Simulation summary

Task: estimate the r²SCAN result for Fe13Zn3 [Amm2].
Answer: V/N 12.1 Å^3/atom